First-principles data

LAK on r²SCAN geometries gives a Ga atom (neighbours O at 1.81, 1.84 and 1.85 Å; H at 1.82 Å; nearest metal Zn at 3.17 Å; 1.82 Å from the defect) with the most spin in its sphere at an O vacancy holding two H (charge +1; as H2; the missing O was bonded to 2 In, 1 Ga and 1 Zn; nearest metals Zn at 2.2 Å, Ga at 2.3 Å, In at 2.6 Å, In at 2.6 Å and Ga at 3.2 Å) in low-density amorphous structure of InGaZnO4 at 4.75 grams per cubic centimetre (remark: a learned potential made the glass; this form is never the stable one in HSE06) a net s spin on the atom (in its PAW sphere) of 0.080 electrons, a net p spin on the atom (in its PAW sphere) of 0.106 electrons and a net d spin on the atom (in its PAW sphere) of 0.009 electrons.